DFT results

Calculations on a surface Si atom (bonded to 4 O, and to N of the adsorbate; 1.4 Å below the adsorbate-free surface's top heavy atom) beside intact adsorbed ZrCp(NMe2)3 on dehydrated a-SiO2 surface carrying free OH groups (1.4 per nm²) alongside strained, exposed Si atoms (surface coverage 0.69 nm⁻²) with r2SCAN+rVV10 (remark: one small patch, and a learned potential made the glass; the surface is metastable, as it has a lower form; partly dissociated, with a bond stretched by over 18%; at best metastable, as a reacted form is lower) yield a Si-O bond length (min) of 1.68 angstrom, a max. Si-O bond distance of 1.93 angstrom and an interatomic distance of the Si-N bond (substrate to adsorbate) of 1.85 angstrom.